Calculated properties

Compound	Symmetry	System	Method	Remark	Result
Al4Cu3NiTi4	Pm, no. 6	under biaxial strain of -1.5% in the (001) plane	DFT-PBE	-	density of states within about 0.4 eV of the Fermi energy 0.833 states/eV per atom; electron spin polarization in an energy window around EF 2.70 %; maximum atom-resolved spin moment 0.798 Bohr magnetons; E_strained − E_unstrained 5.843 meV atom⁻¹; mean in-plane normal stress in the tension-positive convention -4.203 GPa
InZn2Mn3	P4/mmm, no. 123	with the lattice vectors of Mn3Zn2Al	DFT-PBE	-	density of states within about 0.2 eV of the Fermi energy 0.659 states/eV per atom; electron spin polarization in an energy window around EF -42.53 %; maximum atom-resolved spin moment 2.816 Bohr magnetons
SnMgSeTe	P4/mmm, no. 123	-	PET-MAD-S 1.6 (machine-learned potential)	-	heat of formation -0.70 eV per atom
Mo2Hf2S3Te5	Pm, no. 6	-	DFT-r2SCAN	-	density of states within about 0.4 eV of the Fermi energy 0.337 states/eV per atom
Ni3Cu	Pm-3m, no. 221	at a pressure of 6 GPa	DFT-PBEsol	-	lowest q = 0 optical phonon frequency ν_opt (minus sign if imaginary) 217.5 cm^-1
Cu2ZnSnO4	P4mm	at 4.5 GPa	DFT (LDA)	-	density of states within about 0.2 eV of the Fermi energy 0.294 states/eV per atom
Ni2TmB2C	I4/mmm, no. 139	+1.5% shear deformation between [001] and [100]	DFT-PBE	-	density of states within about 0.2 eV of the Fermi energy 1.359 states/eV per atom; electron spin polarization in an energy window around EF -78.08 %; maximum atom-resolved spin moment 1.422 Bohr magnetons; E_strained − E_unstrained 0.464 meV atom⁻¹; tangential stress 0.926 GPa
Ti2HfPb3O9	P4mm, no. 99	-	SevenNet-0 (machine-learned potential)	doubtful: it relaxed to a cell whose proportions differ from the given one's by over 8%	mean atomic volume 14.0 Å^3/atom